Relaxed structures from a DFT study of Se on Si's site at the perfect screw dislocation in Si (Fd-3m)

They can include metastable forms and reference structures, such as a clean host or a free molecule. Learned potentials proposed many of the starting structures, and made any amorphous part.

The defect in the dipole's cell (SeSi575), relaxed in r2SCAN:
576
Lattice="20.3435 -18.8596 1.9249 19.8426 18.8596 -1.9245 0 0 15.3992" pbc="T T T"
Si 28.894 9.799 -0.954
Si 13.273 6.641 -0.654
Si 13.27 9.007 -0.735
Si 26.667 9.033 -0.744
Si 15.497 9.786 -0.567
Si 24.412 12.997 -0.572
Si 17.764 5.879 -0.469
Si 24.454 5.901 -0.539
Si 19.985 6.68 -0.456
Si 19.973 9.037 -0.496
Si 22.198 9.836 -0.537
Si 15.492 12.144 -0.535
Si 22.187 12.195 -0.482
Si 17.715 12.937 -0.448
Si 17.793 3.524 -0.329
Si 17.692 15.291 -0.313
Si 19.907 16.101 -0.285
Si 15.731 0.367 -0.037
Si 39.08 0.39 0.027
Si 19.858 18.452 -0.024
Si 5.596 0.436 0.085
Si 32.536 0.355 0.074
Si 24.64 -3.507 0.38
Si 13.498 -2.812 0.356
Si 5.489 2.782 0.36
Si 34.551 3.493 0.419
Si 26.862 -2.703 0.524
Si 28.78 0.567 0.483
Si 11.315 -3.706 0.643
Si 32.332 2.689 0.567
Si 7.721 3.507 0.605
Si 11.303 -6.027 0.72
Si 7.713 5.882 0.696
Si 29.143 -6.666 0.817
Si 30.018 6.677 0.867
Si 30.023 9.032 0.933
Si 9.053 -6.699 1.045
Si 9.926 6.654 1.038
Si 9.925 9.017 0.953
Si 31.365 -5.909 1.158
Si 31.369 -3.548 1.236
Si 27.762 3.679 1.243
Si 27.769 5.996 1.174
Si 12.162 9.756 1.171
Si 25.554 9.826 1.231
Si 12.204 2.683 1.341
Si 14.404 5.864 1.325
Si 25.547 12.194 1.299
Si 6.758 -2.671 1.383
Si 16.631 6.652 1.43
Si 23.333 6.693 1.395
Si 16.62 9.01 1.379
Si 23.323 9.051 1.369
Si 18.845 9.806 1.428
Si 14.382 12.906 1.392
Si 4.54 -3.498 1.506
Si 33.594 -2.801 1.543
Si 25.576 2.786 1.528
Si 14.423 3.5 1.479
Si 21.11 5.898 1.474
Si 18.831 12.163 1.475
Si 21.053 12.961 1.468
Si 10.284 -0.551 1.603
Si 18.918 2.737 1.628
Si 21.134 3.541 1.602
Si 21.019 15.316 1.615
Si 25.506 0.426 1.829
Si 16.779 -0.427 1.944
Si 23.338 -0.384 1.906
Si 2.204 0.41 1.92
Si 12.403 0.357 1.878
Si 18.988 0.386 1.887
Si 33.596 -0.466 1.951
Si 6.67 -0.345 2.034
Si 35.782 0.368 1.972
Si 19.173 -16.118 2.196
Si 21.382 -15.306 2.211
Si 21.272 -3.54 2.197
Si 16.824 -2.781 2.178
Si 23.482 -2.726 2.238
Si 21.356 -12.95 2.337
Si 19.087 -6.698 2.334
Si 21.304 -5.894 2.339
Si 14.614 -3.587 2.287
Si 35.68 2.713 2.29
Si 4.367 3.57 2.288
Si 16.896 -12.211 2.384
Si 23.573 -12.148 2.407
Si 16.881 -9.854 2.429
Si 23.568 -9.791 2.435
Si 19.101 -9.053 2.381
Si 14.629 -5.941 2.42
Si 14.675 -13.008 2.483
Si 25.787 -6.629 2.499
Si 10.151 -2.777 2.511
Si 12.415 -9.087 2.631
Si 25.787 -8.984 2.567
Si 12.415 -6.74 2.634
Si 28.036 -3.495 2.556
Si 31.161 3.498 2.596
Si 28.024 -5.862 2.68
Si 8.814 2.865 2.652
Si 31.157 5.859 2.718
Si 8.707 0.558 2.933
Si 28.764 0.601 2.919
Si 28.893 9.827 2.911
Si 7.934 -5.877 3.037
Si 11.06 5.85 3.032
Si 32.514 -6.76 3.08
Si 28.904 2.905 3.112
Si 26.663 9.067 3.147
Si 7.944 -3.506 3.157
Si 30.251 -2.766 3.157
Si 11.062 3.483 3.176
Si 13.284 6.638 3.22
Si 26.663 6.713 3.159
Si 13.277 8.998 3.152
Si 24.441 5.926 3.325
Si 15.503 9.781 3.295
Si 22.197 9.826 3.312
Si 15.493 12.137 3.334
Si 24.412 12.978 3.269
Si 24.455 3.572 3.447
Si 17.758 5.873 3.379
Si 19.983 6.672 3.391
Si 19.971 9.03 3.352
Si 22.186 12.185 3.365
Si 17.713 12.938 3.415
Si 34.718 -3.601 3.457
Si 3.389 -2.73 3.492
Si 15.563 2.709 3.465
Si 17.784 3.515 3.517
Si 36.928 -2.789 3.564
Si 22.243 2.766 3.554
Si 17.682 15.294 3.56
Si 19.896 16.102 3.58
Si 26.733 -0.341 3.731
Si 3.236 -0.388 3.84
Si 20.088 -0.403 3.844
Si 36.914 -0.439 3.843
Si 15.607 0.364 3.822
Si 22.274 0.416 3.811
Si 13.381 -0.455 3.926
Si 5.402 0.43 3.909
Si 32.525 0.364 3.917
Si 39.108 0.381 3.87
Si 19.825 18.45 3.872
Si 22.502 -16.099 4.11
Si 17.941 -3.569 4.117
Si 20.149 -2.755 4.089
Si 30.404 -0.557 4.099
Si 18.051 -15.339 4.156
Si 24.625 -3.492 4.221
Si 13.487 -2.801 4.206
Si 5.475 2.789 4.214
Si 18.019 -12.983 4.288
Si 24.691 -12.935 4.334
Si 20.237 -12.179 4.272
Si 20.223 -9.822 4.308
Si 22.444 -9.019 4.345
Si 15.752 -6.725 4.332
Si 22.433 -6.661 4.289
Si 17.969 -5.923 4.252
Si 26.844 -2.672 4.334
Si 34.535 3.492 4.27
Si 15.759 -9.081 4.369
Si 24.654 -5.853 4.378
Si 32.315 2.687 4.419
Si 13.546 -12.235 4.451
Si 26.913 -12.153 4.5
Si 13.541 -9.884 4.51
Si 26.91 -9.799 4.507
Si 11.255 -3.526 4.459
Si 7.66 3.682 4.492
Si 11.264 -5.901 4.559
Si 7.671 6.002 4.563
Si 29.138 -9.046 4.747
Si 29.141 -6.689 4.666
Si 30.021 6.652 4.707
Si 9.927 9.025 4.804
Si 30.021 9.014 4.776
Si 9.049 -6.671 4.908
Si 9.923 6.667 4.884
Si 31.395 -6.028 4.977
Si 31.411 -3.713 5.015
Si 27.799 5.896 5.045
Si 12.153 9.785 5.049
Si 27.803 3.534 5.136
Si 25.539 9.848 5.103
Si 6.77 -2.704 5.203
Si 12.216 2.651 5.223
Si 14.409 5.841 5.188
Si 16.626 9.002 5.235
Si 23.315 9.056 5.227
Si 25.534 12.206 5.164
Si 4.55 -3.52 5.345
Si 14.434 3.477 5.342
Si 21.102 5.902 5.33
Si 16.634 6.642 5.285
Si 23.322 6.699 5.259
Si 18.851 9.801 5.28
Si 18.841 12.159 5.326
Si 14.368 12.918 5.253
Si 21.064 12.963 5.318
Si 33.587 -2.819 5.378
Si 25.574 2.788 5.375
Si 8.689 0.53 5.455
Si 18.91 2.738 5.479
Si 21.124 3.548 5.461
Si 21.037 15.32 5.461
Si 25.63 0.442 5.644
Si 6.572 -0.379 5.739
Si 23.421 -0.376 5.744
Si 18.969 0.386 5.725
Si 33.656 -0.468 5.757
Si 16.777 -0.43 5.753
Si 2.192 0.406 5.83
Si 35.821 0.354 5.807
Si 12.302 0.325 5.875
Si 19.178 -16.127 6.042
Si 21.268 -3.535 6.045
Si 16.82 -2.782 6.02
Si 21.387 -15.318 6.058
Si 14.611 -3.593 6.133
Si 23.477 -2.72 6.083
Si 35.684 2.698 6.125
Si 4.361 3.568 6.144
Si 21.359 -12.962 6.186
Si 16.89 -12.211 6.235
Si 19.099 -9.052 6.233
Si 19.086 -6.697 6.187
Si 21.304 -5.891 6.19
Si 14.669 -13.012 6.338
Si 23.576 -12.159 6.257
Si 16.879 -9.855 6.28
Si 23.563 -9.804 6.283
Si 25.775 -6.662 6.338
Si 14.628 -5.948 6.261
Si 25.789 -9.023 6.409
Si 12.406 -6.732 6.436
Si 27.985 -3.514 6.364
Si 8.824 2.755 6.36
Si 12.407 -9.089 6.453
Si 27.997 -5.877 6.515
Si 10.161 -2.885 6.506
Si 31.129 3.465 6.453
Si 30.364 -0.616 6.568
Si 31.139 5.836 6.567
Si 30.241 -2.915 6.836
Si 10.268 -0.578 6.781
Si 28.892 9.805 6.756
Si 7.916 -5.869 6.901
Si 11.043 5.853 6.877
Si 32.489 -6.72 6.976
Si 7.913 -3.503 7.039
Si 28.916 2.718 7.038
Si 11.032 3.483 7
Si 26.672 6.684 6.997
Si 13.275 8.99 7.001
Si 26.666 9.042 6.988
Si 13.276 6.629 7.067
Si 15.5 9.781 7.143
Si 24.414 12.996 7.133
Si 17.766 5.877 7.236
Si 24.446 5.914 7.175
Si 19.975 9.035 7.208
Si 22.199 9.835 7.169
Si 15.495 12.139 7.18
Si 22.19 12.194 7.222
Si 34.678 -3.587 7.321
Si 3.413 -2.731 7.333
Si 15.583 2.71 7.329
Si 24.463 3.561 7.306
Si 19.987 6.678 7.25
Si 17.717 12.935 7.258
Si 36.892 -2.782 7.431
Si 22.247 2.761 7.403
Si 17.796 3.523 7.377
Si 17.69 15.291 7.397
Si 19.905 16.102 7.418
Si 32.349 0.297 7.61
Si 22.286 0.408 7.639
Si 13.571 -0.451 7.747
Si 3.375 -0.385 7.695
Si 20.079 -0.404 7.684
Si 26.621 -0.391 7.653
Si 36.815 -0.436 7.747
Si 15.735 0.367 7.669
Si 39.024 0.378 7.749
Si 19.843 18.454 7.677
Si 5.598 0.437 7.788
Si 28.761 0.46 7.831
Si 20.147 -2.756 7.94
Si 22.493 -16.099 7.973
Si 18.049 -15.343 7.998
Si 17.936 -3.565 7.967
Si 18.017 -12.989 8.133
Si 20.234 -12.185 8.117
Si 22.424 -6.673 8.137
Si 17.96 -5.922 8.102
Si 24.6 -3.521 8.056
Si 13.501 -2.811 8.058
Si 5.491 2.783 8.062
Si 34.528 3.464 8.099
Si 24.691 -12.936 8.194
Si 20.22 -9.83 8.156
Si 15.75 -9.085 8.22
Si 22.439 -9.028 8.192
Si 15.742 -6.727 8.184
Si 24.642 -5.875 8.219
Si 26.805 -2.713 8.175
Si 32.316 2.629 8.227
Si 13.526 -12.236 8.299
Si 11.316 -3.704 8.345
Si 7.721 3.511 8.306
Si 26.905 -12.134 8.398
Si 13.523 -9.871 8.356
Si 26.903 -9.785 8.384
Si 11.304 -6.024 8.422
Si 7.713 5.887 8.397
Si 29.125 -6.682 8.507
Si 29.137 -9.041 8.597
Si 30.023 6.648 8.561
Si 30.022 9.011 8.63
Si 9.926 6.662 8.739
Si 9.922 9.028 8.654
Si 9.053 -6.694 8.75
Si 31.33 -5.897 8.844
Si 31.278 -3.524 8.891
Si 27.8 5.905 8.899
Si 12.147 9.8 8.88
Si 12.205 2.682 9.044
Si 27.82 3.553 8.983
Si 14.408 5.856 9.037
Si 25.553 9.831 8.951
Si 25.548 12.199 9.009
Si 6.761 -2.67 9.084
Si 16.633 6.65 9.134
Si 23.333 6.694 9.111
Si 16.624 9.007 9.084
Si 23.323 9.052 9.078
Si 18.847 9.805 9.131
Si 14.365 12.93 9.088
Si 4.544 -3.498 9.208
Si 33.514 -2.811 9.244
Si 25.592 2.767 9.228
Si 14.425 3.495 9.186
Si 21.111 5.897 9.183
Si 18.835 12.161 9.176
Si 21.056 12.962 9.169
Si 10.286 -0.55 9.304
Si 18.922 2.734 9.336
Si 21.137 3.541 9.317
Si 21.025 15.317 9.312
Si 25.534 0.415 9.535
Si 33.317 -0.479 9.63
Si 23.358 -0.391 9.614
Si 2.194 0.412 9.618
Si 12.405 0.357 9.58
Si 18.99 0.384 9.604
Si 16.782 -0.43 9.653
Si 6.678 -0.344 9.733
Si 35.595 0.349 9.689
Si 19.158 -16.127 9.896
Si 21.371 -15.313 9.91
Si 21.269 -3.545 9.897
Si 16.827 -2.785 9.882
Si 23.48 -2.736 9.937
Si 21.349 -12.957 10.036
Si 19.082 -6.704 10.034
Si 21.3 -5.9 10.039
Si 14.615 -3.591 9.988
Si 35.649 2.703 9.982
Si 4.367 3.577 9.987
Si 16.882 -12.225 10.08
Si 23.567 -12.152 10.106
Si 16.873 -9.866 10.127
Si 23.563 -9.795 10.134
Si 19.094 -9.061 10.08
Si 14.627 -5.947 10.12
Si 14.659 -13.033 10.174
Si 25.775 -6.63 10.191
Si 27.976 -3.494 10.183
Si 10.152 -2.776 10.213
Si 12.412 -9.099 10.329
Si 25.781 -8.984 10.263
Si 12.414 -6.749 10.333
Si 28.979 0.068 10.289
Si 31.166 3.431 10.265
Si 28.008 -5.858 10.361
Si 8.816 2.869 10.352
Si 31.15 5.807 10.407
Si 30.061 -2.409 10.572
Si 8.712 0.562 10.632
Si 28.897 9.812 10.608
Si 7.935 -5.875 10.742
Si 29.005 2.524 10.747
Si 11.059 5.858 10.732
Si 32.481 -6.695 10.784
Si 13.269 9.02 10.844
Si 26.675 9.036 10.847
Si 7.946 -3.505 10.859
Si 11.063 3.489 10.876
Si 13.28 6.652 10.918
Si 26.688 6.667 10.86
Si 24.456 5.907 11.029
Si 15.499 9.792 10.99
Si 22.195 9.829 11.015
Si 15.488 12.15 11.022
Si 24.41 12.988 10.97
Si 34.686 -3.572 11.15
Si 17.759 5.87 11.081
Si 19.981 6.673 11.094
Si 19.972 9.03 11.053
Si 22.187 12.188 11.066
Si 17.711 12.944 11.107
Si 3.393 -2.725 11.189
Si 15.565 2.702 11.168
Si 17.784 3.513 11.22
Si 24.482 3.551 11.154
Si 17.686 15.3 11.244
Si 36.907 -2.78 11.26
Si 22.264 2.757 11.259
Si 19.901 16.106 11.27
Si 26.845 -0.42 11.363
Si 3.243 -0.383 11.529
Si 36.851 -0.428 11.518
Si 15.604 0.359 11.525
Si 22.313 0.406 11.527
Si 19.832 18.456 11.541
Si 13.379 -0.459 11.628
Si 20.115 -0.405 11.554
Si 5.408 0.435 11.603
Si 39.067 0.385 11.553
Si 22.5 -16.096 11.808
Si 17.947 -3.571 11.821
Si 20.159 -2.758 11.795
Si 32.451 0.469 11.781
Si 18.029 -15.354 11.85
Si 24.616 -3.517 11.922
Si 13.486 -2.805 11.907
Si 5.478 2.795 11.911
Si 18.005 -12.994 11.984
Si 24.695 -12.927 12.033
Si 20.226 -12.187 11.97
Si 20.217 -9.83 12.007
Si 22.438 -9.027 12.044
Si 15.751 -6.731 12.032
Si 22.427 -6.671 11.989
Si 17.969 -5.927 11.953
Si 26.833 -2.722 12.022
Si 34.57 3.543 11.966
Si 13.536 -12.259 12.146
Si 15.754 -9.09 12.068
Si 24.647 -5.87 12.079
Si 32.355 2.791 12.135
Si 26.917 -12.136 12.199
Si 13.535 -9.902 12.206
Si 26.917 -9.776 12.205
Si 11.255 -3.531 12.159
Si 7.662 3.691 12.19
Si 11.264 -5.907 12.258
Si 7.675 6.013 12.26
Si 29.146 -9.005 12.442
Si 29.142 -6.635 12.351
Si 30.031 6.62 12.4
Si 30.022 8.989 12.47
Si 9.927 9.051 12.496
Si 9.051 -6.681 12.607
Si 31.347 -5.799 12.614
Si 31.301 -3.393 12.59
Si 9.925 6.687 12.579
Se 30.27 0.269 12.717
Si 27.838 5.784 12.712
Si 12.139 9.854 12.713
Si 27.884 3.373 12.777
Si 25.54 9.849 12.786
Si 6.771 -2.701 12.903
Si 12.214 2.651 12.92
Si 14.407 5.842 12.878
Si 16.623 9.006 12.928
Si 23.318 9.052 12.923
Si 25.534 12.207 12.856
Si 14.366 12.943 12.935
Si 4.55 -3.512 13.044
Si 14.432 3.477 13.037
Si 21.104 5.9 13.027
Si 16.631 6.646 12.981
Si 23.327 6.693 12.953
Si 18.848 9.805 12.976
Si 18.839 12.163 13.019
Si 21.061 12.967 13.014
Si 33.555 -2.753 13.062
Si 25.625 2.747 13.067
Si 8.69 0.533 13.152
Si 18.913 2.735 13.177
Si 21.129 3.544 13.155
Si 21.036 15.324 13.155
Si 25.769 0.404 13.327
Si 6.572 -0.375 13.436
Si 23.513 -0.385 13.443
Si 18.973 0.383 13.421
Si 16.78 -0.433 13.451
Si 33.677 -0.424 13.515
Si 2.197 0.411 13.512
Si 35.841 0.39 13.512
Si 12.298 0.325 13.572
Si 19.168 -16.124 13.738
Si 16.82 -2.785 13.72
Si 21.381 -15.317 13.754
Si 14.61 -3.597 13.832
Si 21.288 -3.531 13.752
Si 23.505 -2.724 13.796
Si 35.692 2.73 13.83
Si 4.363 3.572 13.842
Si 21.357 -12.96 13.883
Si 16.902 -12.192 13.935
Si 19.106 -9.043 13.933
Si 19.094 -6.689 13.888
Si 21.313 -5.886 13.892
Si 14.684 -12.975 14.041
Si 23.577 -12.156 13.956
Si 16.887 -9.84 13.98
Si 23.567 -9.8 13.983
Si 25.784 -6.653 14.043
Si 14.627 -5.952 13.96
Si 12.406 -9.101 14.15
Si 25.794 -9.014 14.111
Si 12.405 -6.741 14.134
Si 27.992 -3.498 14.081
Si 8.824 2.759 14.057
Si 28.009 -5.862 14.222
Si 10.159 -2.885 14.204
Si 31.15 3.502 14.174
Si 31.151 5.863 14.289
Si 10.265 -0.579 14.479
Si 32.465 -6.622 14.614
Si 7.917 -5.872 14.597
Si 30.246 -2.882 14.6
Si 11.043 5.858 14.569
Si 26.678 6.673 14.636
Si 7.912 -3.504 14.736
Si 11.032 3.487 14.695
Si 28.948 2.727 14.792
Si 30.493 -0.602 14.886
Si 34.685 -3.564 14.987
Si 3.412 -2.727 15.03
Si 15.581 2.711 15.023
Si 24.476 3.544 14.981
Si 36.907 -2.772 15.11
Si 22.255 2.756 15.091
Si 22.311 0.404 15.312
Si 13.567 -0.452 15.443
Si 3.371 -0.383 15.387
Si 20.094 -0.404 15.37
Si 26.706 -0.382 15.411
Si 36.895 -0.425 15.412
Si 20.151 -2.754 15.638
Si 22.494 -16.094 15.667
Si 18.059 -15.329 15.701
Si 17.939 -3.562 15.666
Si 18.025 -12.975 15.833
Si 20.242 -12.176 15.817
Si 22.436 -6.663 15.84
Si 17.964 -5.918 15.802
Si 24.694 -12.931 15.892
Si 20.228 -9.821 15.855
Si 15.757 -9.076 15.92
Si 22.448 -9.019 15.893
Si 15.746 -6.72 15.884
Si 24.658 -5.863 15.928
Si 13.538 -12.217 16.007
Si 26.908 -12.129 16.098
Si 13.529 -9.857 16.058
Si 26.91 -9.778 16.085
Si 29.144 -9.029 16.3
